Simulation summary

LuBi<sub>2</sub>O<sub>4</sub>Br [No. 123]
functional: r²SCAN
net spin moment: 0.0 μB per atom

Mg4CdTe5 [I-4]
functional: HSEsol
net spin moment: 0.0 μB per atom

Pb2TiSnO6 [R3m]
functional: HSE06
net spin moment: 0.0 μB per atom

Zr<sub>2</sub>NH [No. 156]
functional: r²SCAN
net spin moment: 0.0 μB per atom